Compound  Space group  Method  Formation energy [eV/atom]
Al₃Pt₂La  P6/mmm  DFT-LDA  -0.98
IrSmSr  Cmcm  r2SCAN meta-GGA  -0.45
GaCuGe₂As₄  Pmn2₁  r2SCAN meta-GGA  -0.15
PbPd₂Y₂  P4/mbm  DFT (PBE)  -0.84
LaLuTe3  Cmcm  BEEF-vdW  -1.46
K₂C₃O₇  C2  r2SCAN meta-GGA  -1.60
SrGe₂ (strontium digermanide)  Cmmm  r2SCAN meta-GGA  -0.49
Fe₂PbF₆  C2/c  PBE+U  -2.61